DFT results

r2SCAN shifted to the HSE06 gap run on MoCu₃O₃F₃ (R3) finished: theoretical optical absorption onset relative to Eg = 0.03 eV, photon energy hν at the 10 per micron onset of direct absorption = 2.15 eV, coefficient of direct absorption for 589 nm light = 6.4 per μm, limiting efficiency of a 0.5-micrometre-thick solar cell based on the direct absorption spectrum = 23.9 %
r²SCAN run on GaMg₂La (Cmcm) finished: Drude plasma energy ħΩ_p = 1.84 eV, Fermi velocity vF (rms) = 3.43 ×10⁵ m/s, ρ0 × λ = 54.1 ×10⁻¹⁶ Ω m², smallest intraband plasma frequency = 1.75 eV, largest intraband plasma frequency = 1.94 eV, electrical resistivity times electron mean free path (ρ·λ) for transport along the best axis = 49.6 ×10⁻¹⁶ Ω m²
r²SCAN run on SrSc4Pd5 (P4/mmm) finished: ε″ (interband, 0.5 eV) = 45, ε″ (interband, 0.75 eV) = 49, ε″ (interband, 1 eV) = 30, ε″ (interband, 1.25 eV) = 22, ε″ (interband, 1.5 eV) = 11, ε″ (interband, 2 eV) = 6.4
HSE06 run on Pt₂NiRb₂Se₄ (Fmmm) finished: theoretical bandgap = 1.55 eV
r2SCAN+U run on Fe₄BaSb₂O₁₂ (I4/m) (remark: elastically unstable) finished: elastic tensor component C11 = 161 GPa, elastic tensor component C12 = 133 GPa, elastic tensor component C13 = 91.8 GPa, elastic tensor component C33 = 311 GPa, elastic tensor component C44 = 66.5 GPa, elastic tensor component C66 = 47.0 GPa
r²SCAN run on Ni₆Sc₃P₅ (Pmmn) finished: dNN(Ni–P) = 2.20 angstrom, dNN(Sc–P) = 2.74 angstrom
r²SCAN run on Cu₂TbSi₂ (I4/mmm) finished: (ρλ)_max (worst transport axis) = 16.8 ×10⁻¹⁶ Ω m²
r²SCAN run on Ga₃Pt₄Sr₂P (P4̄m2) finished: atomic volume = 19.3 Å³ per atom
r2SCAN+rVV10 run on HfHgS₂ (P3m1) finished: average partial charge on mercury by Bader partitioning = 0.05 e, average partial charge on hafnium by Bader partitioning = 2.21 e, average partial charge on sulfur by Bader partitioning = -1.13 e
r²SCAN run on Sr₃TeO₆ (R3̄) finished: electron DOS effective mass = 0.46 m₀, CB effective density of states at 300 K = 7.9e+18 cm⁻³, ΔE to next CB = 1.80 eV, hole effective mass = 2.8 m₀, valence-band density-of-states effective mass = 5.8 m₀, effective density of states in the valence band at 300 K = 3.5e+20 cm⁻³
r²SCAN run on Zn₂Pd₈Mn (C2/m) (remark: metallic, and in good metals electrons carry most of the heat) finished: B/G = 3.13, vl = 4.68 km/s, transverse elastic wave velocity vt = 2.21 km/s, average acoustic velocity = 2.49 km/s, ΘD = 303 K, κL,min = 0.85 W m-1 K-1
r²SCAN run on MgPdPtCu (Pmmm) finished: ε″ (interband, 0.5 eV) = 22, ε″ (interband, 0.75 eV) = 17, ε″ (interband, 1 eV) = 18, ε″ (interband, 1.25 eV) = 18, ε″ (interband, 1.5 eV) = 17, ε″ (interband, 2 eV) = 21
r2SCAN+rVV10 run on IrSe₂F (P3m1) finished: dNN(Se–F) = 1.80 angstrom, dNN(Ir–Se) = 2.40 angstrom
r²SCAN run on CsNaSeF6 (P312) finished: Cs 5p electron count per atom (filled states) = 6.0, barycentre of the filled part of the Cs 5p band referenced to the valence band edge Ev = -5.78 eV, Se 4p electron count per atom (filled states) = 1.6, barycentre of the filled part of the Se 4p band referenced to the valence band edge Ev = -6.20 eV, F 2p electron count per atom (filled states) = 5.5, barycentre of the filled part of the F 2p band referenced to the valence band edge Ev = -3.18 eV
r2SCAN+U run on Sr2Co2O5 (Ima2) finished: Co 3d electron count per atom (filled states) = 7.0, occupied Co 3d band center relative to the Fermi level = -3.93 eV, O 2p electron count per atom (filled states) = 5.2, occupied O 2p band center relative to the Fermi level = -2.54 eV
r²SCAN run on Ra2AlAmO5 (P21) finished: atomic volume = 17.3 Å³ per atom
r²SCAN run on RhYSi (Pnma) finished: reflectivity (450 nm) = 44 %, reflectivity (550 nm) = 47 %, reflectivity (633 nm) = 42 %, reflectivity (650 nm) = 42 %
r2SCAN+U run on AgV₂P₃O₁₁ (C2/c) finished: effective density of states in the valence band at 300 K = 1.5e+20 cm⁻³, energy separation to the next valence band of the same spin = 0.04 eV, energy offset to the valence-band maximum of the other spin channel = 1.04 eV
r²SCAN run on Y₂ErK₃O₆ (C2/m) finished: electron band mass = 0.69 m₀
HSE06 run on PdPtSbO6 (C2/c) finished: theoretical bandgap = 1.19 eV
r²SCAN run on InAuZr₂ (P4/mmm) (remark: elastically unstable) finished: elastic tensor component C11 = 145 GPa, elastic tensor component C12 = 95.2 GPa, elastic tensor component C13 = 102 GPa, elastic tensor component C33 = 178 GPa, elastic tensor component C44 = 68.5 GPa, elastic tensor component C66 = -1.8 GPa
r2SCAN+U run on CoPbHBP₂O₉ (P1̄) finished: dNN(H–O) = 0.96 angstrom, dNN(B–O) = 1.46 angstrom, dNN(P–O) = 1.52 angstrom, dNN(Co–O) = 2.04 angstrom, dNN(Pb–O) = 2.47 angstrom
r²SCAN run on Ag₂RuMg₈ (C2/m) finished: (ρλ)_max (worst transport axis) = 28.4 ×10⁻¹⁶ Ω m²
r²SCAN run on ZnScY (Pnma) finished: electric field gradient Vzz at Zn = -2.12 ×10²¹ V/m², (Vxx − Vyy)/Vzz at the Zn site = 0.91, size of the Zn NMR quadrupolar coupling CQ = 6.25 MHz, max. NQR freq. (Zn) = 1.68 MHz
r²SCAN run on Sn₃ZnBa₃ (C2/m) finished: Ba 5p electron count per atom (filled states) = 6.0, occupied Ba 5p band center relative to the Fermi level = -14.31 eV, Zn 3d electron count per atom (filled states) = 10, occupied Zn 3d band center relative to the Fermi level = -7.60 eV, Sn 5s electron count per atom (filled states) = 1.7, occupied Sn 5s band center relative to the Fermi level = -7.27 eV
r²SCAN run on NbZrSc₂O (P4/mmm) finished: size of the Zr NMR quadrupolar coupling CQ = 5.43 MHz, max. NQR freq. (Zr) = 1.63 MHz, electric field gradient Vzz at Nb = -0.83 ×10²¹ V/m², (Vxx − Vyy)/Vzz at the Nb site = 0.00, size of the Nb NMR quadrupolar coupling CQ = 6.41 MHz, max. NQR freq. (Nb) = 1.07 MHz
r²SCAN run on Al₂ZnRh₄Fe (P4/mmm) (remark: metallic, and in good metals electrons carry most of the heat) finished: B/G = 1.93, vl = 6.25 km/s, transverse elastic wave velocity vt = 3.46 km/s, average acoustic velocity = 3.86 km/s, ΘD = 485 K, κL,min = 1.3 W m-1 K-1
r²SCAN run on ZrYbRbF₇ (Cmcm) finished: average QTAIM atomic volume of Rb = 27.1 Å³, average QTAIM atomic volume of Yb = 14.2 Å³, average QTAIM atomic volume of Zr = 9.8 Å³, average QTAIM atomic volume of F = 15.9 Å³
HSE06 run on RuScH₃ (Cmc2₁) finished: theoretical min. direct gap = 1.71 eV, theoretical SOC-corrected band gap = 1.53 eV
r2SCAN+rVV10 run on InTlCs₂Cl₄ (P2/m) finished: splitting of the top two valence bands = 0.74 eV
r²SCAN run on Gd2YMg3AgAu2 (Amm2) finished: DOS at EF with SOC = 0.67 per eV per atom
r²SCAN run on Pt₃Ni (C2/m) finished: electric field gradient Vzz at Ni = 2.77 ×10²¹ V/m², (Vxx − Vyy)/Vzz at the Ni site = 0.06, size of the Ni NMR quadrupolar coupling CQ = 10.9 MHz, max. NQR freq. (Ni) = 5.44 MHz